First-principles data

FeGeOSe in No. 29, two-dimensional (2D) nanosheet, 1L / r2SCAN meta-GGA (remark: not the ground state; doubtful: it includes the strain energy of another functional's geometry) / formation energy -0.65 eV per atom
MgHgZn$_2$TeSe$_3$ in No. 8 / WC / theoretical band gap 0.69 eV
NbAgIn$_2$ intermetallic in No. 123, Mg replacing Ag, 1-in-8 replacement / HSE06 hybrid DFT (remark: doubtful: it includes the strain energy of another functional's geometry) / substitution energy 0.00 eV
Ba3CrN3 in P63/m / r2SCAN+rVV10 / volume 22.8 Å³ per atom
Sc$_3$PtGa$_2$Al$_3$ intermetallic in No. 189, Zr replacing Sc, 1-in-9 replacement / r2SCAN meta-GGA / substitution energy 0.23 eV
Sc$_3$Ir$_2$In$_3$ intermetallic in No. 189, neutral Sc vacancy, pure-element reservoirs, 24-atom supercell / MS-PBEl (remark: doubtful: it includes the strain energy of another functional's geometry) / formation energy 4.00 eV
Y$_4$SiSe$_3$(100) surface in No. 139, slab thickness = 8.6 Å / r2SCAN meta-GGA / work function 2.82 eV
CaNiSiGe2 in I4mm, (100) surface, 4.2 Å film / DFT-LDA / work function 4.24 eV
Al2Te2ClI in Cm, Hg substituting for Al (next to 1 Cl), 1 in 12 / v2-sregTM / net spin moment of the cell 1.009 μB / largest spin moment on one atom 0.358 μB
Hf2CoSn in P21/m / PET-OMat-S (machine-learned potential) / volume 19.5 Å³ per atom
In3As2Sb in P63mc, neutral Sb vacancy, 36-atom cell, from the pure elements / r2SCAN meta-GGA / formation energy 2.12 eV
FeZn$_2$Ga$_6$ intermetallic in No. 189 / MS-B86bl / density of states within about 0.4 eV of the Fermi level 0.530 states/eV per atom